Calculated properties

With HSE, we obtain for an O vacancy near the interface of the (001) face of monoclinic HfO2 on amorphous SiO2 (2.6 Å into the monoclinic HfO2 from interface 2, at a site bonded to 4 Hf) (remark: one site in one model; this method missed its lab check) a defect level (+2/+1) measured from the valence band edge of monoclinic HfO2 of 3.84 eV, an E_CBM(monoclinic HfO2) − ε(+2/+1) of 1.85 eV, a defect level (+2/+1) above E_V of a-SiO2 of 4.44 eV, an E_c − E(+2/+1), amorphous SiO2 of 3.03 eV, a defect level (+1/0) measured from the valence band edge of monoclinic HfO2 of 4.03 eV and an E_CBM(monoclinic HfO2) − ε(+1/0) of 1.66 eV.